According to harmonic transition-state theory on rev-vdW-DF2, the reaction cyclo[C(CH2CH3)CH2CHCHCHCH]* → PhEt* + H* on Ru(10-15) (PhEt: ethylbenzene) (remark: this method missed its lab check on barriers) has a log10(k_1/s⁻¹), forward step, T = 200 °C of 9.1, a log10(k_1/s⁻¹), forward step, T = 300 °C of 9.8, a log10(k_1/s⁻¹), forward step, T = 400 °C of 10.4 and a log10 k_b (s⁻¹ per site, unit coverages) at 300 °C of 3.4.
At the rev-vdW-DF2//r2SCAN+rVV10 level, the removal of one surface atom as H2O(g) on initially bare ZrO2(-111) (monoclinic phase) + 3.0 HBr/nm² adsorbed (A = 1.33 nm² per surface cell) (remark: not checked against measurements; a rebuilt layer, which a real surface needn't reach; an upper bound) shows a removal energy at the easiest site found, with any ligands taken from the surface of 1.20 eV.
According to r2SCAN + spin-orbit coupling + Boltzmann transport with a constant mean free path, Ta4AlC3 MAX phase (r²SCAN geometry) (remark: the same calculation in r2SCAN missed its lab check) has an ordinary R_H at 295 K (H ∥ a, low-field limit, negative if electron-like) of -7.64 ×10⁻¹⁰ m³/C, a 295 K low-field ordinary Hall coefficient (B along c, electrons negative, holes positive) of 0.091 ×10⁻¹⁰ m³/C and a directional mean of the ordinary Hall coefficient for ω_cτ ≪ 1 at 295 K (R_H < 0 for electrons) of -5.06 ×10⁻¹⁰ m³/C.
According to ωB97M-V//r2SCAN+rVV10, the reaction NH3(g) → NH2* + H* (dissociative adsorption; NH2 goes to the Ga atom and H to the N atom) at two top atoms that surface each other across a trough (bare Ga and bare N) on clean GaN(10-10) (1.32 nm² cell) (remark: r2SCAN+rVV10 missed its lab check on barriers) has a transition-state energy relative to the adsorbed state of 0.29 eV, an E_TS − E(separated reactants) of -1.33 eV and an activation energy for the back reaction of 0.38 eV.
According to r2SCAN on r2SCAN+rVV10 geometries, a surface Mo atom (bonded to 10 Mo, and to 2 C of the adsorbate; level with the adsorbate-free surface's top heavy atom; one of 2 alike) beside the adsorbed product of the step W(CO)5* → W(CO)4* + CO* (earlier: W(CO)6 dissociates at its bond to CO) on bare Mo(110) (coverage 0.89 per nm²) (remark: the product may have lower forms) has a ground-state Bader charge of Mo of 0.39 e, a Bader charge of Mo with the core hole (hole charge included) of -0.10 e and a range of initial-state Mo 3d5/2 core-level shifts among like atoms (max − min) of 0.30 eV.
At the transition-state theory on rev-vdW-DF2//r2SCAN+rVV10 level, (tert-butylimido)tris(dimethylamido)tantalum adsorbed on a full inhibitor layer of aniline (bound by aniline → C6H6N* + ½ H2; 2.0 per nm²) on clean W(110) surface (slab cell with a surface area of 1.48 nm²) (remark: not checked against measurements; with estimated vibrations) shows an Arrhenius parameter E_a of molecular desorption at 250 °C of 0.84 eV, a log10 of the rate coefficient for molecular desorption in s⁻¹ at 150 °C of 9.7, a log10 of the rate coefficient for molecular desorption in s⁻¹ at 250 °C of 11.6 and a log10 of the rate coefficient for molecular desorption in s⁻¹ at 350 °C of 12.9.
According to B2GP-PLYP-D3(BJ)//ωB97X-D3(BJ), the reaction Sc(SH)2(g) → Sc(SH)(g) + SH(g) (remark: not checked against measurements; a ground state's spin is unsure) has a BDE at 0 K of 3.84 eV.
At the r2SCAN+rVV10 level, the reaction Si-O + H2 → Si-H + H-O of one molecule with one Si-O bond in organosilicate glass (SiCOH) with CH2 as a quarter of its bridges (modelled as Si32C16O48H32) (at one 1.62 Å bond picked for a low product, with the attacked Si bonded to 4 O, and the leaving O to 2 Si at an angle of 162° to the bond, before the molecule comes) (remark: the glass is a bond-switching model) shows an attacked-Si Bader charge of 3.28 e and a QTAIM charge of the leaving O atom of -1.64 e.
According to r2SCAN ΔSCF on r2SCAN+rVV10 geometries, a C atom (bonded to 3 H and C; one of 2 alike) of intact adsorbed acetylacetone (enol) on hydroxylated monoclinic HfO2(-111), with 2.3 terminal OH and 2.3 bridging OH per nm² (coverage 0.76 per nm²) (remark: not checked against measurements; at best metastable, as a reacted form is lower; a bond of the surface opens) has a C 1s core-level shift (CLS) referenced to the C atom bonded to 3 H and one C, 1.49 Å from the adjacent heavy atom, in an isolated acetylacetone molecule of -1.56 eV, an initial-state part of the C 1s shift (relative to C bonded to 3 H and C in gaseous Hacac, 1.49 Å from its heavy neighbour) of -0.39 eV and a final-state (screening) part of the C 1s shift (relative to C bonded to 3 H and C in gaseous Hacac, 1.49 Å from its heavy neighbour) of -1.17 eV.
According to B3LYP-D4/C-PCM, the first intermediate in the aqueous cleavage of the B-O bond of B(OH)2-OSi(OH)3 (a cluster model of borosilicate glass) by water (helped by acetic acid) (3 further explicit waters, etchant at 1 mol/L, associative path; at this point: adduct) has a d(B–O) for the bond to the leaving group of 1.459 Å.
According to PBE0-D3(BJ), the gas-phase reaction LaI3 + H2O → LaI2(OH) + HI (remark: not checked against measurements) has a reaction enthalpy at 298 K of 35.0 kJ/mol and a ΔS_rxn at 298 K and 1 bar of 16 J/(mol K).
According to r2SCAN + Boltzmann transport with electron-phonon scattering, CsCl-type CaHg (remark: this method missed its lab check) has an intrinsic (phonon-limited) resistivity ρ at 295 K of 10.5 uOhm cm and a λ_mfp at 295 K, from ρλ/ρ_e-ph of 9.95 nm.